Within GFN1-xTB (tight binding), zinc-blende cuprous bromide (at 1.5 GPa) is found to have a theoretical smallest direct gap of 2.213 eV. Experimentally, CuBr (F-43m) at ambient pressure has a band gap of 3.08 eV. Within rev-vdW-DF2, SnPbYI7 [Cm] is found to have a theoretical smallest direct gap of 1.896 eV.